DFT results

When the seventh transition state in the aqueous cleavage of the Si-N bond of Si(NH2)2F-NHSiH3 (a cluster model of silicon nitride) by F⁻ (6 further explicit waters, etchant at 1 mol/L, associative path; at this point: H transfer) is calculated with ωB97M-V/SMD//B3LYP-D4, the Si-N Wiberg bond order (bond to the leaving group) is 0.49, the q_IAO(central Si) is 1.82 e and the leaving-nitrogen IAO charge is -1.03 e.

When the second transition state in the aqueous cleavage of the Si-N bond of Si(OH)3-NH2 (a cluster model of silicon nitride) by HF with H3PO4 (3 further explicit waters, etchant at 1 mol/L, its parts already together, associative path; at this point: Si-N breaks) is calculated with ωB97M-V/SMD//B3LYP-D4, the Si-N Wiberg bond order (bond to the leaving group) is 0.10, the q_IAO(central Si) is 1.98 e and the leaving-nitrogen IAO charge is -0.85 e.

We ran ωB97M-V/SMD//B3LYP-D4 on the fifth intermediate in the aqueous cleavage of the Si-N bond of SiH2(NH2)-NHSiH3 (a cluster model of hydrogen-rich nitride or polysilazane) by water (helped by H3PO4) (3 further explicit waters, etchant at 1 mol/L, associative path; at this point: adduct) and found that its Si-N Wiberg bond order (bond to the leaving group) is 0.43, its q_IAO(central Si) is 1.28 e, its leaving-nitrogen IAO charge is -0.94 e and its Wiberg bond index (WBI) for the new Si-O bond is 0.75.

When the first transition state in the aqueous cleavage of the Si-N bond of Si(NH2)3-NHSiH3 (a cluster model of silicon nitride) by F⁻ with NH4⁺ (3 further explicit waters, etchant at 1 mol/L, its parts already together, associative path; at this point: Si-F forms) is calculated with ωB97M-V/SMD//B3LYP-D4, the Si-N Wiberg bond order (bond to the leaving group) is 0.76, the q_IAO(central Si) is 1.74 e, the leaving-nitrogen IAO charge is -1.19 e and the Wiberg bond index (WBI) for the incipient Si–F bond is 0.16.

When the third transition state in the aqueous cleavage of the Si-N bond of Si(SiH3)(NH2)2-NHSiH3 (a cluster model of silicon-rich nitride) by F⁻ (3 further explicit waters, etchant at 1 mol/L, associative path; at this point: Si-N breaks) is calculated with ωB97M-V/SMD//B3LYP-D4 (remark: the vibrations don't confirm a saddle), the Si-N Wiberg bond order (bond to the leaving group) is 0.14, the q_IAO(central Si) is 1.47 e and the leaving-nitrogen IAO charge is -1.01 e.

We ran ωB97M-V/SMD//B3LYP-D4 on the second intermediate in the aqueous cleavage of the Si-N bond of Si(NH2)2F-NHSiH3 (a cluster model of silicon nitride) by HF with acetic acid (3 further explicit waters, etchant at 1 mol/L, its parts already together, associative path; at this point: adduct) and found that its Si-N Wiberg bond order (bond to the leaving group) is 0.82, its q_IAO(central Si) is 1.90 e and its leaving-nitrogen IAO charge is -1.18 e.

We ran ωB97M-V/SMD//B3LYP-D4 on the fourth intermediate in the aqueous cleavage of the Si-N bond of Si(NH2)F2-NHSiH3 (a cluster model of silicon nitride) by water (helped by H3PO4) (3 further explicit waters, etchant at 1 mol/L, associative path; at this point: adduct) and found that its Si-N Wiberg bond order (bond to the leaving group) is 0.45, its q_IAO(central Si) is 1.87 e and its leaving-nitrogen IAO charge is -0.93 e.

We ran ωB97M-V/SMD//B3LYP-D4 on the initial intermediate in aqueous-phase Si–N bond breaking by HF2⁻ in the Si(CH3)2(NH2)–NHSiH3 cluster model of SiCN (3 further explicit waters, etchant at 1 mol/L, associative path; at this point: adduct) and found that its Si-N Wiberg bond order (bond to the leaving group) is 0.76, its q_IAO(central Si) is 1.63 e, its leaving-nitrogen IAO charge is -1.16 e and its Wiberg bond index (WBI) for the new Si-F bond is 0.44.

When the second intermediate in the aqueous cleavage of the Si-N bond of SiF3-N(SiH3)2 (a cluster model of silicon nitride) by water (helped by NH4⁺) (3 further explicit waters, etchant at 1 mol/L, associative path; at this point: adduct) is calculated with ωB97M-V/SMD//B3LYP-D4, the Si-N Wiberg bond order (bond to the leaving group) is 0.72, the q_IAO(central Si) is 1.96 e, the leaving-nitrogen IAO charge is -1.33 e and the Wiberg bond index (WBI) for the new Si-O bond is 0.65.

We ran ωB97M-V/SMD//B3LYP-D4 on the third intermediate in the aqueous cleavage of the Si-N bond of Si(NH2)2F-NHSiH3 (a cluster model of silicon nitride) by HF with H3PO4 (3 further explicit waters, etchant at 1 mol/L, its parts already together, associative path; at this point: adduct) and found that its Si-N Wiberg bond order (bond to the leaving group) is 0.64, its q_IAO(central Si) is 1.85 e, its leaving-nitrogen IAO charge is -1.17 e and its Wiberg bond index (WBI) for the new Si-O bond is 0.43.

When Si(NH2)3-NHSi(CH3)3 (SiCN cluster model) + HF + H3O⁺ at TS1 of aqueous Si-N bond cleavage (3 further explicit waters, etchant at 1 mol/L, its parts already together, associative path; at this point: Si-F forms) is calculated with ωB97M-V/SMD//B3LYP-D4, the Si-N Wiberg bond order (bond to the leaving group) is 0.83, the q_IAO(central Si) is 1.77 e, the leaving-nitrogen IAO charge is -1.18 e and the Wiberg bond index (WBI) for the incipient Si–F bond is 0.16.

We ran ωB97M-V/SMD//B3LYP-D4 on the third transition structure along the Si–N scission pathway for the aqueous reaction of HF with silicon nitride modeled as a Si(NH2)2F-NHSiH3 cluster (4 further explicit waters, etchant at 1 mol/L, associative path; at this point: 2 H transfers) and found that its Si-N Wiberg bond order (bond to the leaving group) is 0.61, its q_IAO(central Si) is 1.83 e and its leaving-nitrogen IAO charge is -1.17 e.